First-principles data

| Compound | Symmetry | Functional | ⟨V_Bader⟩(Ca) [Å^3] | ⟨V_Bader⟩(Zn) [Å^3] | ⟨V_Bader⟩(P) [Å^3] | ⟨V_Bader⟩(F) [Å^3] |
|---|---|---|---|---|---|---|
| CaZnPF | P4/nmm | r2SCAN | 12.5 | 12.8 | 27.0 | 13.1 |